First-principles data

rock-salt BaTe [Fm-3m]; GW (G0W0 from PBE); theoretical direct band gap: 2.906 eV